{"formula": "Cs2NaScSb2", "sg": "Ibam, no. 72", "case": "121Sb Mössbauer spectrum", "xc": "r²SCAN+rVV10", "δ(Sb) relative to InSb [mm/s]": 1.20, "electric quadrupole interaction parameter eQV_zz for antimony [mm/s]": -3.77, "EFG tensor eigenvalue Vzz for Sb [×10²¹ V/m²]": 8.60, "Sb-site field-gradient asymmetry parameter": 0.15}
{"formula": "Sr2SbAs2", "sg": "P4/mbm, no. 127", "case": "121Sb Mössbauer spectrum", "xc": "r²SCAN+rVV10", "δ(Sb) relative to InSb [mm/s]": -3.13, "electric quadrupole interaction parameter eQV_zz for antimony [mm/s]": 14.61, "EFG tensor eigenvalue Vzz for Sb [×10²¹ V/m²]": -33.3, "Sb-site field-gradient asymmetry parameter": 0.00}
{"formula": "AgBi2SbTe4", "sg": "P2/m", "case": "121Sb Mössbauer spectrum", "xc": "r²SCAN+rVV10", "δ(Sb) relative to InSb [mm/s]": -4.67}
{"formula": "SbO2F", "sg": "Pnna, no. 52", "case": "121Sb Mössbauer spectrum", "xc": "r²SCAN", "δ(Sb) relative to InSb [mm/s]": 6.90, "electric quadrupole interaction parameter eQV_zz for antimony [mm/s]": 10.74, "EFG tensor eigenvalue Vzz for Sb [×10²¹ V/m²]": -24.5, "Sb-site field-gradient asymmetry parameter": 0.49}